DFT results

crystal & space group & theory & total magnetic moment per atom [Bohr magnetons per atom] \\
\hline
Zr$_5$CSb$_3$ & P6$_3$/mcm, hexagonal & r2SCAN & 0.00 \\